Computed values

According to GW (G0W0 from r2SCAN), Ho2O2CN2 (No. 164) (remark: 4f levels left out) has a calculated VBM–CBM gap of 5.97 eV.
At the r2SCAN+rVV10 level, BaAu2F12 (P-4m2) shows an average partial charge on barium by Bader partitioning of 1.78 e, an average partial charge on gold by Bader partitioning of 2.18 e and an average partial charge on fluorine by Bader partitioning of -0.51 e.